Computed values

At the PBEsol level, a neutral vacancy on the calcium sublattice in C15 CaAl2 (Fd-3m) (supercell size: 24 atoms) shows a density of states within about 0.4 eV of the Fermi level of 0.540 states/eV per atom.
According to GFN1-xTB (tight binding), a neutral platinum antisite on the selenium site (site 2 of 2) in Pt3S2Se4 (P-3m1) (supercell size: 36 atoms) has a density of states within about 0.4 eV of the Fermi level of 0.290 states/eV per atom.
At the PBE level, Zr substituting for Ti in TiTaNbC3 (P3m1) (1 in 4) shows a density of states within about 0.4 eV of the Fermi level of 0.332 states/eV per atom.
At the r²SCAN level, palladium boride (Pd3B) (Pnma) shows a density of states within about 0.4 eV of the Fermi level of 0.371 states/eV per atom.
At the r2SCAN+rVV10 level, a neutral arsenic antisite on the molybdenum site (site 2 of 3) in niobium molybdenum arsenide (NbMo3As4) (Pm) ((001) biaxial strain ε = -1% (indexed on the ordered crystal's axes), 32 atoms per cell) shows a density of states within about 0.4 eV of the Fermi level of 0.492 states/eV per atom.
According to PBEsol, the neutral germanium self-interstitial in PbSiGe2 (P-4m2) (supercell size: 32 atoms) (remark: doubtful: the cells may differ in a second way, such as a distortion that only some of them made, so their differences needn't come from the stated change) has a density of states within about 0.4 eV of the Fermi level of 0.361 states/eV per atom.
At the PBEsol level, a lithium substitutional on copper in Ag-Cu-In compound AgCuIn4 (I422) (1 in every 4 substituted) shows a density of states within about 0.4 eV of the Fermi level of 0.372 states/eV per atom.
According to r²SCAN, the Ir-Pt-Ni-Al compound IrPt2NiAl4 (Pmm2) has a density of states within about 0.4 eV of the Fermi level of 0.344 states/eV per atom.